Calculated properties

| Compound | System | Theory | Remark | Result |
|---|---|---|---|---|
| amorphous In-Ga-Zn oxide (In:Ga:Zn = 1:3:6) | Zn atom (bonded to 5 O; 3.91 Å from the defect) at an O vacancy with one H 4.0 Å away (charge -1; as H on metal; the missing O was bonded to 2 Ga and 2 Zn; the metals nearest to the vacant site are Ga at 1.3 Å, Zn at 1.8 Å, Zn at 2.0 Å, Zn at 3.1 Å and Ga at 3.6 Å) | r2SCAN | such values missed their lab check; a learned potential made the glass; metals trap two of the electrons, and in HSE06 such forms are almost never as stable as charge +1; includes a lasting rearrangement of the glass | quadrupole coupling C_Q of ⁶⁷Zn 17.2 MHz; field-gradient asymmetry η 0.69 |
| vacant O site with 2 N occupying 2 adjacent O sites, near the amorphous HfO$_{2}$/amorphous In$_{2}$O$_{3}$ interface | within non-crystalline In$_{2}$O$_{3}$, 6.5 Å from interface no. 1 | HSE06 | one site in one model; one charge is only metastable; the glass itself may hold the carrier; involves a charge at which two N have bonded as N2 or its anion; the defect moves or rebonds away from this site; includes a wider rearrangement of the stack; this method missed its lab check | transition level above valence band of amorphous In2O3 (+6/+5) 2.24 eV; transition level above valence band of amorphous In2O3 (+5/+4) 2.32 eV |
| N-vacancy–2H complex near the interface of a Si$_{3}$N$_{4}$ overlayer on the polar GaN faces | Si$_{3}$N$_{4}$/GaN interface 1, gallium-polar (0001) orientation of the GaN, 1.4 Å into the GaN | TASK | one site in one model; a metastable level in HSE06; the passivant doesn't stay bonded at the defect; its depth differs with its charge; the same calculation in HSE06 missed its lab check | transition level above valence band of GaN (+3/+2) 1.71 eV; transition level above valence band of GaN (+2/+1) 1.11 eV |
| Ge-Ge bond oxidation by aqueous H$_{2}$SO$_{5}$ in wet etching of germanium (modeled as a GeH(GeH$_{3}$)(OH)-GeH$_{3}$ cluster) | 3 extra explicit H2O, preassociated etchant at 1 mol/L, multistep oxidation | ωB97M-V/SMD//B3LYP-D4 | this method missed its lab check; B3LYP-D4 and ωB97M-V disagree, so the saddle may be misplaced; probably too high, as this functional overestimates saddles with a long O-O bond; ωB97M-V's barriers for Ge and SiGe are far above those from measured etch rates | Gibbs energy barrier at 25 °C (largest rise from the reactants or any minimum reached first) 104.0 kJ/mol; log10 of the Eyring rate per bond in s⁻¹ (25 °C, 1 mol/L of preassociated etchant) -5.4 |